Simulation summary

Calculations on C_N–v_N in wurtzite aluminum nitride (P6₃mc) (charge +2, Cs symmetry) with HSE06 at r2SCAN's lattice yield a mean distance from C to 2 Al neighbours (for the defect's C) of 1.874 Å.